First-principles data

1. ZnPdCu2 [P4/mmm]: r2SCAN+SOC (remark: doubtful: the cell and its end members may not have kept one structure) ΔE<sub>mix</sub> vs. Pm-3m PdCu and Pm-3m ZnCu -156.8 meV/atom